Simulation summary

Within DFT (PBEsol), AgAu2Cu2Pd3 in R3m is found to have a volume per atom of 15 Å³/atom.